DFT results

* K2CuIrH6 (P-3m1, no. 164), -0.5% biaxial strain in the (0001) plane: vdW-DF-cx (remark: without LO-TO splitting) top zone-centre optical mode 1937 cm^-1
* BaSr3Mg2As3P (Cm): GGA-PBEsol directionally averaged hole effective mass (harmonic mean) 0.403 mₑ, maximum zone-centre vibrational frequency of the computational cell 296.1 cm^-1, formation energy referenced to the Cm phases of BaSr3Mg2As4 and BaSr3Mg2P4 -3.020 meV/atom